First-principles data

## MoNi2Rh (I-4m2, no. 119)
r²SCAN results
lightness (L*): 84
redness (a*): 1
b* (CIELAB color): -6
C* value in CIELAB color space: 6

## FePd2Pt2 (I4/mmm)
r²SCAN results
lightness (L*): 87
redness (a*): 0.00
b* (CIELAB color): 4
C* value in CIELAB color space: 4

## Ba2MoO5 (P1, no. 1)
r²SCAN results
heat of formation: -2.75 eV per atom

## K3TlS3 (C2/m, no. 12)
r²SCAN+rVV10 results
⟨q_Bader⟩(K): 0.82 e
⟨q_Bader⟩(Tl): 0.84 e
⟨q_Bader⟩(S): -1.10 e

## Y2ScAs2 (P4/mbm)
r²SCAN results
Y 4d orbital occupancy per atom: 2.2
Sc 3d orbital occupancy per atom: 1.7
normalized first moment of the occupied Sc 3d projected density of states about EF: -1.75 eV
As 4s orbital occupancy per atom: 1.5
normalized first moment of the occupied As 4s projected density of states about EF: -11.42 eV
As 4p orbital occupancy per atom: 3.9

## TiMo8 (C2/m, no. 12)
r²SCAN results
elastic constant C44: 121 GPa
elastic constant C55: 134 GPa
elastic constant C66: 119 GPa
elastic constant C15: -16.5 GPa
elastic constant C25: 30.3 GPa
elastic constant C35: -11.0 GPa

## RbCoCrF6 (C2/m, no. 12)
r²SCAN+U results
hole effective mass along a direction 27° from [101]: 20 m_e
hole effective mass along b: 27 m_e

## CrGeON (P4/nmm, no. 129)
r²SCAN+rVV10 results
O 2p orbital occupancy per atom: 4.9
normalized first moment of the occupied O 2p projected density of states about EF: -5.89 eV
N 2p orbital occupancy per atom: 4.0
normalized first moment of the occupied N 2p projected density of states about EF: -5.12 eV

## KHg2AlSe4 (I222, no. 23)
r²SCAN+rVV10 results
atomic volume: 28.6 Å³ per atom

## Cu3V2O9(O2) (C2/m, no. 12)
r²SCAN results
logarithmic volume derivative of the magnetic moment: 0.05
incompressibility K: 46.5 GPa

## BaEuFe2O5 (P4/mmm, no. 123)
r²SCAN+U results
distance between the nearest iron and oxygen atoms: 1.96 Å
distance between the nearest europium and oxygen atoms: 2.50 Å
distance between the nearest barium and oxygen atoms: 2.80 Å

## LaPdAg (Pmma, no. 51)
r²SCAN results
Ag 4d orbital occupancy per atom: 9.8
normalized first moment of the occupied Ag 4d projected density of states about EF: -4.97 eV

## KAcPtO3 (C2/m)
r²SCAN results
hole effective mass along b: 0.93 m_e
hole mass parallel to the c-axis: 19 m_e

## LaGeTeO6 (P312, no. 149)
HSE06 results
theoretical bandgap: 0.47 eV

## NaIn(SeO4)2 (C2/m, no. 12)
r²SCAN results
⟨q_Bader⟩(Na): 0.91 e
⟨q_Bader⟩(In): 2.11 e
⟨q_Bader⟩(Se): 3.00 e
⟨q_Bader⟩(O): -1.13 e

## Zr3Pd2PtIn3 (P-62m, no. 189)
r²SCAN results
average imaginary part of the interband relative permittivity (800–2500 nm): 26

## Ba2CuAu (Pmc21, no. 26)
r²SCAN results
Ba 5p orbital occupancy per atom: 6.0
normalized first moment of the occupied Ba 5p projected density of states about EF: -14.35 eV
Cu 3d orbital occupancy per atom: 9.9
normalized first moment of the occupied Cu 3d projected density of states about EF: -2.71 eV
Au 5d orbital occupancy per atom: 9.8
normalized first moment of the occupied Au 5d projected density of states about EF: -4.78 eV

## Mn3RhS6 (R-3, no. 148)
r²SCAN results
atomic volume: 17.5 Å³ per atom

## La5SbSe4 (I4/mmm, no. 139)
r²SCAN+rVV10 results
volume-normalised absorption cross-section of a small spherical particle in water over 400–700 nm: 20 μm²/μm³
volume-normalised absorption cross-section of a small spherical particle in water over 700–1350 nm: 24 μm²/μm³

## Cs2Pb2Te2Se (C2/m)
r²SCAN+rVV10 shifted to the HSE06 gap results
refractive index n (λ → ∞): 2.74
high-frequency dielectric constant: 7.53
index of refraction at 589 nm: 3.38
static electronic birefringence: 0.393
birefringence at a wavelength of 589 nm: 1.376
photon energy at which the direct absorption coefficient reaches 1 μm⁻¹: 1.52 eV

## EuGd(PO4)2 (I-4m2, no. 119)
r²SCAN results
gadolinium electric field gradient (Vzz): -8.46 ×10²¹ V/m²
asymmetry parameter η of the Gd EFG tensor: 0.18
Gd quadrupolar coupling constant CQ (absolute value): 260 MHz
max. NQR freq. (Gd): 131 MHz

## Ca3Hf2TaN6 (C2/m, no. 12)
r²SCAN results
reflectance at a wavelength of 450 nm: 27 %
reflectance at a wavelength of 550 nm: 19 %
reflectance at a wavelength of 633 nm: 13 %
reflectance at a wavelength of 650 nm: 12 %

## AuSb2S2 (P21/m, no. 11)
r²SCAN+rVV10 results
density of electronic states at εF: 0.18 per eV per atom

## Ba4Sr4Ca3 (C2/m, no. 12)
r²SCAN results
⟨q_Bader⟩(Ba): 0.40 e
⟨q_Bader⟩(Sr): 0.11 e
⟨q_Bader⟩(Ca): -0.69 e